The (100) facet of tetragonal Nb₈Mo intermetallic in I4/mmm (9.8 Å film) was studied in r2SCAN+SOC, where its near-Fermi-level density of states (DOS, window half-width ≈ 0.2 eV) equals 1.076 states/eV per atom.
tetragonal titanium gallium nitride Ti₃GaN(101) in P4/mbm (13.5 Å film) was studied in r2SCAN, where its near-Fermi-level density of states (DOS, window half-width ≈ 0.2 eV) equals 0.826 states/eV per atom.
Within vdW-DF3-opt2, the (100) facet of tetragonal Ir₃Zn intermetallic in I4/mmm (9.6 Å film) is found to have a near-Fermi-level density of states (DOS, window half-width ≈ 0.2 eV) of 0.991 states/eV per atom.
Within r2SCAN, the (110) surface of Mo4Cr5 in I4/mmm (12.6 Å film) is found to have a near-Fermi-level density of states (DOS, window half-width ≈ 0.2 eV) of 0.816 states/eV per atom.